Calculated properties

According to PBE0-D3(BJ), the gas-phase reaction Pb(NMe2)4 → Pb(NMe2)3 + NMe2 has a Pb-N distance to the leaving ligand in the reactant of 2.138 Å, a total Wiberg-Mayer bond order to the leaving ligand of 0.75, a relaxed force constant of the bond that breaks of 191 N/m, a Bader charge on the leaving ligand in the reactant of -0.43 e and an electronic dissociation energy to unrelaxed fragments of 166 kJ/mol.